Simulation summary

Task: estimate the DFT-r2SCAN result for CrFeIr2 (space group Pmmm).
Answer: unscreened plasma energy of free electrons 4.21 eV, least unscreened plasma energy over polarisations 4.09 eV, plasmonic quality −ε1/ε2 at 633 nm 0.07, sunlight absorbed by an opaque piece 34 %, daylight through a 10 nm film 10 % and width of hyperbolic range 0.00 eV

Task: estimate the DFT-r2SCAN result for Al2Ga7Y3 (space group Cmmm, orthorhombic).
Answer: plasma frequency 4.16 eV, rms Fermi velocity 6.58 ×10⁵ m/s, resistivity times mean free path 20.3 ×10⁻¹⁶ Ω m², lowest plasma frequency 3.32 eV, highest plasma frequency 4.68 eV and resistivity times mean free path along best axis 16.8 ×10⁻¹⁶ Ω m²

Task: estimate the DFT-r2SCAN result for YNiRu2C (space group P4/mmm).
Answer: electrons per atom (filled shells, C 2p) 3.3 and band centre from the Fermi level (filled shells, C 2p) -5.48 eV

Task: estimate the DFT-r2SCAN result for NaLi6BiO6 (space group R-3m).
Answer: electrons per atom (filled shells, Bi 6s) 1.0, band centre from the valence band top (filled shells, Bi 6s) -8.13 eV, electrons per atom (filled shells, Bi 6p) 1.2, band centre from the valence band top (filled shells, Bi 6p) -3.51 eV, electrons per atom (filled shells, O 2p) 5.3 and band centre from the valence band top (filled shells, O 2p) -1.44 eV

Task: estimate the r2SCAN+rVV10 result for Ag3AuI8 (space group C2/m).
Answer: states at the Fermi level 0.59 per eV per atom

Q: What does r2SCAN+rVV10 give for SrTe3 (space group P-421m)?
A: The bulk modulus is 33 GPa.

Q: What does r2SCAN+rVV10 give for AlCd2LiTe4 (space group I-4, tetragonal)?
A: The gap slope with pressure is 97.3 meV/GPa, the calculated gap slope with log volume is -3.62 eV, the calculated least direct gap slope with log volume is -3.62 eV and the hydrostatic bulk modulus is 37.2 GPa.

Q: What does DFT-r2SCAN give for Mn4YLaSi4 (space group P4/mmm, tetragonal)?
A: The electrons per atom (filled shells, Mn 3d) is 5.6, the band centre from the Fermi level (filled shells, Mn 3d) is -3.07 eV, the electrons per atom (filled shells, Si 3p) is 3.3 and the band centre from the Fermi level (filled shells, Si 3p) is -3.26 eV.

Task: estimate the r2SCAN shifted to the HSE06 gap result for La2H4Se (space group R-3m, rhombohedral).
Answer: refractive index at 589 nm (across c) 2.66 and refractive index at 589 nm (along c) 2.60

Experiment gives Pd2SrSb2 (I4/mmm) a band gap of 0 eV (ThCr2Si2 type, a metal, no gap).
Q: What does DFT-HSE06 give for ThCr2Si2-type Pd2SrSb2 (space group I4/mmm, tetragonal)?
A: The calculated band gap with spin-orbit coupling is 0.00 eV.

Task: estimate the r2SCAN shifted to the HSE06 gap result for Ga2BaGe2O8 (space group C2/c, monoclinic).
Answer: refractive index at 589 nm (at 37° from a) 1.67, refractive index at 589 nm (along b) 1.68 and refractive index at 589 nm (at 25° from c) 1.70

Task: estimate the DFT-r2SCAN result for BaCoRuP2 (space group I-4m2).
Answer: states at the Fermi level 0.32 per eV per atom

Task: estimate the r2SCAN+rVV10 result for Ga2AlAsTe3 (space group Cm).
Answer: volume 28.4 Å³ per atom

Q: What does DFT-r2SCAN give for Cu2AcLaGe2 (space group P-3m1, trigonal)?
A: The states at Fermi level with spin-orbit coupling is 0.21 per eV per atom.

Q: What does DFT-r2SCAN give for BiAu2Er5 (space group I4/mcm, tetragonal)?
A: The field gradient Vzz (Bi) is -15.2 ×10²¹ V/m², the field gradient's asymmetry (Bi) is 0.00, the quadrupole coupling size (Bi) is 155 MHz and the highest NQR line (Bi) is 25.9 MHz.

Q: What does DFT-r2SCAN give for YCsO2 (space group P6_3/mmc, hexagonal)?
A: The volume is 18.5 Å³ per atom.